Calculated properties

Within PBE0-D3(BJ)//ωB97X-D3(BJ), the gas-phase dissociative ionization e⁻ + GeMe3(SiCl3) → GeMe2(SiCl3) + CH3⁺ + 2 e⁻ (remark: not checked against measurements) is found to have a thermochemical threshold energy at 0 K of 13.24 eV.